Formula & Symmetry & Theory & Remark & Formation enthalpy [eV per atom] \\
\hline
monoclinic lanthanum yttrium copper oxide LaYCu2O4 & P2/m, monoclinic & rSCAN & doubtful: it includes the strain energy of another functional's geometry & -2.58 \\